Computed values

r2SCAN gives AuSn (Pnma) an absorption of a small sphere in water (400 to 700 nm) of 9.1 μm²/μm³ and an absorption of a small sphere in water (700 to 1350 nm) of 2.4 μm²/μm³. r2SCAN gives BaMnFeP2 (I-4m2) a log moment slope with log volume of 0.74 and a hydrostatic bulk modulus of 57.3 GPa. r2SCAN predicts that Sr2Ag4InGa3 (P-4m2) has a reflectance (450 nm) of 65 %, a reflectance (550 nm) of 74 %, a reflectance (633 nm) of 74 % and a reflectance (650 nm) of 75 %. r2SCAN predicts that Ta4Nb3Fe (P4/mmm) has a volume of 17 Å³ per atom.